DFT results

1. SiGe5N8 (space group Pm): GLLB-SC (remark: doubtful) harmonic average of the effective mass of holes over crystal directions 5.501 m_e
2. tetragonal Ga3B2N5 (space group I-4m2), sheared by +3% between the [001] and [110] axes: DFT (PBEsol) harmonic average of the effective mass of holes over crystal directions 0.516 m_e, energy difference ΔE with respect to the unstrained lattice 4.670 meV per atom, τ 5.587 GPa
3. hexagonal ScTlS2 (space group P6_3/mmc), sheared by +5.4% between the [0001] and [1-100] axes: optB88-vdW harmonic average of the effective mass of holes over crystal directions 0.341 m_e, energy difference ΔE with respect to the unstrained lattice 5.670 meV per atom, τ 1.397 GPa
4. 2H-aluminum nitride, biaxially strained by -0.5% in the (10-10) plane: DFT (PBEsol) harmonic average of the effective mass of holes over crystal directions 0.649 m_e
5. tetragonal GaAl6Sb7 (space group I-4m2), biaxially strained by -0.5% in the (001) plane: DFT (PBE) harmonic average of the effective mass of holes over crystal directions 0.162 m_e
6. rhombohedral NiHfO3 (space group R-3): DFT (PBE) (remark: doubtful) harmonic average of the effective mass of holes over crystal directions 5.573 m_e
7. tetragonal ZnSn3O4 (space group P4mm), at p = 2 GPa: DFT (LDA) harmonic average of the effective mass of holes over crystal directions 0.979 m_e
8. tetragonal ordered CdSe0.4Te0.6 (space group I-4m2), at p = 4 GPa: DFT (PBEsol) harmonic average of the effective mass of holes over crystal directions 0.171 m_e